* Cu(C₃H₄N₂)₂(H₂O)₄²⁺ (aq), octahedral, doublet, ligand bound by 2 ring N, protonated at ring N ×2; ligand, in any protonation state: pyrazole: B3LYP-D4/C-PCM with no outer waters shortest bond length from Cu to the ligand's ring N 1.989 Å, longest bond length from Cu to the ligand's ring N 1.996 Å, shortest bond length from Cu to water 2.051 Å, longest bond length from Cu to water 2.450 Å